Calculated properties

1. tetragonal Mg<sub>6</sub>CuAg<sub>2</sub>In<sub>2</sub>Al [No. 123]: DFT-r2SCAN shear modulus 24 GPa, Young's modulus E 64 GPa
2. orthorhombic Zn<sub>2</sub>SiS<sub>2</sub> [No. 44], temperature: 300, grain: 20: DFT-r2SCAN r2SCAN Boltzmann-transport lattice thermal conductivity κ<sub>l</sub> along the best-conducting direction at room temperature 14.01 W m⁻¹ K⁻¹, direction-averaged phonon thermal conductivity of the isotopically pure crystal at room temperature from the Boltzmann transport equation with r2SCAN 13.03 W m⁻¹ K⁻¹, τ<sub>4ph</sub>⁻¹/τ<sub>tot</sub>⁻¹ for heat-carrying modes (r2SCAN-BTE, T = 300 K) 9.3 %, κ-weighted median phonon MFP (r2SCAN, BTE, 300 K) 239.6 nm, κ<sub>L</sub> along a at room temperature (BTE, r2SCAN) 14.01 W m⁻¹ K⁻¹, lattice contribution to the thermal conductivity along b at room temperature (Boltzmann transport, r2SCAN meta-GGA) 11.32 W m⁻¹ K⁻¹